Calculated properties

amorphous indium gallium zinc oxide with an atomic ratio of In:Ga:Zn = 1:4:1, O atom (bonded to 1 In, 1 Ga and 2 Zn at 1.97 to 2.30 Å), defect-free, melt-quenched sample 6 | LAK on r2SCAN geometries (remark: such values missed their lab check; a learned potential made the glass) | oxygen-17 quadrupolar coupling C_Q -1.91 MHz
(001) silicon with Hf0.5Zr0.5O2 over an interlayer of SiO2, Zr atom (bonded to 6 O at 1.98 to 2.30 Å; 2.4 Å from the defect's centre; 3.2 Å into the amorphous Hf0.5Zr0.5O2 from the SiO2/Hf0.5Zr0.5O2 interface nearest the channel's lower face) at an O vacancy (charge +2; 0.9 Å into the amorphous Hf0.5Zr0.5O2 from the SiO2/Hf0.5Zr0.5O2 interface nearest the channel's lower face) in a stack | HSE06 (remark: one small model of the interface; includes a wider rearrangement of the stack; atoms move off their sites) | ground-state Zr partial charge from intrinsic atomic orbitals 1.62 e
aqueous half-reaction [WOF4(H2O)] + e⁻ ⇌ [WOF4(H2O)]⁻ | PBE0-D3(BJ)/SMD//B3LYP-D4 with 12 explicit outer waters (remark: the method's mean absolute error on like measurements is 0.19 V) | standard redox potential (vs. SHE) 0.11 V
m-zirconium(IV) oxide, selenium substitutional on oxygen (Se_O), O site with 3 Zr ligands, mean bond length 2.09 Å, net spin moment 0 μB when the charge is +2 and 1 μB when it is +1, metastable geometry at charge +2 | HISS (remark: it has rearranged away from the named sites; one charge is never the lowest (negative U); the host also self-traps holes; such barriers missed their lab check, and real ones can be far lower) | hole capture barrier Eb (classical, CCD, initial charge state q = +1) 0.21 eV | non-radiative hole-capture barrier by Marcus theory, starting from charge state +1 0.15 eV